{"formula": "Ir2B3 (100)", "sg": "C2/m, No. 12", "case": "5.2 Å thick layer", "xc": "PET-MAD-S 1.6 (machine-learned potential)", "surface energy [J/m2]": 1.79}
{"formula": "HfZr2N3", "sg": "I4/mmm", "case": "(001) surface, 20.6 Å film", "xc": "r2SCAN", "remark": "doubtful: it includes the strain energy of another functional's geometry", "surface energy [J/m2]": 1.75}
{"formula": "NbSiC2 (11-20)", "sg": "P3m1, No. 156", "case": "8.0 Å thick layer", "xc": "SevenNet-l3i5 (machine-learned potential)", "surface energy [J/m2]": 1.57}
{"formula": "eta-AuSn4 (001)", "sg": "Ccce, No. 68", "case": "10.0 Å thick layer", "xc": "revPBE", "surface energy [J/m2]": 0.42}
{"formula": "ordered In0.5Ga0.5As (11-20)", "sg": "P3m1, No. 156", "case": "4.2 Å thick layer", "xc": "PBEsol", "remark": "doubtful: it includes the strain energy of another functional's geometry", "surface energy [J/m2]": 0.44}
{"formula": "CuPt-ordered In0.5Ga0.5P (11-20)", "sg": "R3m, No. 160", "case": "4.0 Å thick layer", "xc": "PET-OMat-S (machine-learned potential)", "surface energy [J/m2]": 0.48}
{"formula": "rock-salt SrS", "sg": "Fm-3m", "case": "(110) surface, 12.9 Å film", "xc": "PBE", "surface energy [J/m2]": 0.81}
{"formula": "In3P2Sb (010)", "sg": "Imm2, No. 44", "case": "13.1 Å thick layer", "xc": "PBE", "surface energy [J/m2]": 0.57}